Calculated properties

| formula | functional | energy change on exchange with a top-layer atom [eV] |
|---|---|---|
| isolated Mn adatom on Cu(110) | r²SCAN+rVV10 | -0.137 |